Computed values

HSE06@PBE run on monoclinic HfZrO₄ (hafnium zirconium oxide) (space group P2₁, no. 4), biaxial ε∥ = +1.6%, (100) plane finished: calculated minimum direct band gap = 5.729 eV
HSE06@PBE run on monoclinic As₂Se₃ (space group C2/m, no. 12), under uniaxial strain of +2% in the [001] direction, other dimensions fixed finished: calculated minimum direct band gap = 1.133 eV; vs experiment: unstrained As2Se3 (phase not stated): smallest direct gap 2.0 eV (single crystal, 300 K, optical absorption)
HSE06@PBE run on trigonal Zn₂SSe (space group P3m1, no. 156), -1% uniaxial deformation along [0001] finished: calculated minimum direct band gap = 2.557 eV
B3LYP run on orthorhombic Na₂MoO₄ (sodium molybdenum oxide) (space group Cmcm, no. 63), in the Na₂CrO₄ lattice finished: calculated minimum direct band gap = 6.143 eV; vs experiment: unstrained Na2MoO4 (Fd-3m): optical gap 4.57 eV (absorption edge from [F(R)hv]^2 plot, UV-Vis diffuse reflectance)